formula	case	theory	remark	result
Si3Ge (P-4m2) with Ti on 6.25% of the Ge sites (7.5×10²⁰ cm⁻³)	ordered alloy, periodic array of neutral dopants, at the undoped r2SCAN lattice, no spin-orbit coupling	LAK on r2SCAN geometries	not checked against measurements	host-band free-carrier count per dopant 0.00
InGaZnO<sub>4</sub> (R3m) containing 1.4×10²¹ cm⁻³ of Pb_Zn defects (11.1% of Zn sites)	crystal with Ga and Zn in separate layers, periodic array of neutral dopants, at the undoped r2SCAN lattice, no spin-orbit coupling	LAK on r2SCAN geometries	not checked against measurements; one dopant per cell can't show mixed charge states	host-band free-carrier count per dopant 0.00
O-doped BP (F-43m, 3.12% of P sites substituted, 1.3×10²¹ cm⁻³)	periodic array of neutral dopants, at the undoped r2SCAN lattice, site symmetry 3m, no spin-orbit coupling	TASK on r2SCAN geometries	not checked against measurements; one dopant per cell can't show mixed charge states	host-band free-carrier count per dopant 0.00
In2O3 (Ia-3) with Bi on 3.12% of the In sites (9.5×10²⁰ cm⁻³)	periodic array of neutral dopants, site beside 6 O, at the undoped r2SCAN lattice, site symmetry -3, no spin-orbit coupling	TASK on r2SCAN geometries	not checked against measurements; another form is close in energy, and other methods may prefer it; one dopant per cell can't show mixed charge states	host-band free-carrier count per dopant 0.00
InGaZnO<sub>4</sub> (R3m) doped with sulfur to 7.7×10²⁰ atoms/cm³ (1.56% of the oxygen sites)	crystal with Ga and Zn in separate layers, periodic array of neutral dopants, site beside 1 Ga and 3 Zn, at the undoped r2SCAN lattice, site symmetry 3m, no spin-orbit coupling	LAK on r2SCAN geometries	not checked against measurements; another form is close in energy, and other methods may prefer it	host-band free-carrier count per dopant 0.00
InSb (F-43m) with B replacing 3.12% of the In atoms (4.5×10²⁰ cm⁻³)	periodic array of neutral dopants, at the undoped r2SCAN+rVV10 lattice, no spin-orbit coupling	HSE06 on r2SCAN geometries	not checked against measurements	host-band free-carrier count per dopant 0.00; calculated band gap of the pristine host 0.317 eV; calculated gap between occupied and unoccupied bands of the doped supercell at the sampled k-points 0.167 eV